1. FeTl2NaF6 (space group Fm-3m): PBE+U magnetization M 0.50 μB per atom
2. NbInC2 (space group P6_3mc), -4.5% biaxial strain in the (0001) plane: PET-MAD-S 1.6+D3(BJ) (machine-learned potential) strain energy 37.85 meV/atom, mean biaxial stress (tension positive) -9.696 GPa
3. ScCdRbN2 (space group P-4m2), on the lattice of RbMgScN2: GW (G0W0 from PBE) theoretical electronic band gap 1.12 eV
4. Bi2MnTe4, two-dimensional structure, +6% biaxial strain in its plane: PBE magnetization M 0.71 μB per atom